MgAg2ZnAl (P3m1)
functional: r2SCAN meta-GGA
V/N: 18.2 Å³ per atom

monoclinic Ba₆As₂PTe (#14)
functional: r²SCAN+rVV10
V/N: 41.7 Å³ per atom

cubic ReNb (#221)
functional: r2SCAN meta-GGA
V/N: 16.2 Å³ per atom

Y4Cu3Bi8 (P-4m2)
functional: r²SCAN+rVV10
V/N: 25.6 Å³ per atom